Simulation summary

compound, symmetry, case, theory, vibrational energy ħω of C in the fixed host (lowest of three modes) [meV], vibrational energy ħω of C in the fixed host (middle of three modes) [meV], vibrational energy ħω of C in the fixed host (highest of three modes) [meV]
WSi2, "I4/mmm, No. 139", "C interstitial defect, additional low-energy C_i geometry, neighbours W ×2 and Si ×4, nearest pristine-lattice W site at 1.61 Å", r²SCAN, 40, 57, 136